DFT results

Rb4Tl2PbHg8CdS16 (space group F222, #22) by r²SCAN → modulus of rigidity (G) 10 GPa, elastic modulus 26 GPa
ReGe2 (space group I4/mmm, #139) by r²SCAN → modulus of rigidity (G) 97 GPa, elastic modulus 248 GPa
CsPdCu5P2 (space group P4/mmm, #123) by r²SCAN → modulus of rigidity (G) 25 GPa, elastic modulus 65 GPa
ScTa2C3 (space group Immm, #71) by r²SCAN → modulus of rigidity (G) 217 GPa, elastic modulus 518 GPa
SmTiO2N (space group Pmn21) by r²SCAN → modulus of rigidity (G) 107 GPa, elastic modulus 269 GPa
V4TcRu (space group Cmmm, #65) by r²SCAN → modulus of rigidity (G) 116 GPa, elastic modulus 302 GPa
Th3As2Se (space group Immm, #71) by GGA-PBEsol → modulus of rigidity (G) 42 GPa, elastic modulus 112 GPa
Ta2PdC (space group P-3m1, #164) by r²SCAN → modulus of rigidity (G) 84 GPa, elastic modulus 223 GPa
Li7MgCd4GaGe3O16 (space group P1, #1) by r²SCAN → modulus of rigidity (G) 37 GPa, elastic modulus 97 GPa
Ba2Pd3Ge (space group R-3m, #166) by r²SCAN → modulus of rigidity (G) 13 GPa, elastic modulus 36 GPa
Hf8Zr8C12F9 (space group P-3m1, #164) by GGA-PBEsol → modulus of rigidity (G) 84 GPa, elastic modulus 208 GPa
Mg2BeGa4Al2Te12 (space group C2, #5) by r²SCAN → modulus of rigidity (G) 19 GPa, elastic modulus 49 GPa